Simulation summary

Task: estimate the PBE0-D3(BJ)/SMD//B3LYP-D4 result for the aqueous oxidation of the Si-C bond of SiF3-CH3 (a cluster model of a low-k organosilicate) by HO2⁻ (3 additional explicit water molecules, 1 M etchant, stepwise oxidation) (remark: this method missed its lab check).
Answer: G(reactant complex) − G(separated reactants) at 25 °C 34.3 kJ/mol, free energy of the adduct intermediate relative to the isolated reactants at 25 °C -19.0 kJ/mol, Gibbs energy of the second transition state relative to the separated reactants (Si-O forms, C-O forms, Si-C breaks, O-O breaks and H transfer, 25 °C) 73.4 kJ/mol and Gibbs free energy of the product complex relative to the separated reactants at 25 °C -374.8 kJ/mol